We ran ωB97M-V//ωB97X-D3(BJ) on the gas-phase dissociation TaCl4(OPh)⁺ → TaCl3(OPh)⁺ + Cl (remark: not checked against measurements) and found that its dissociation energy D_0 is 1.95 eV.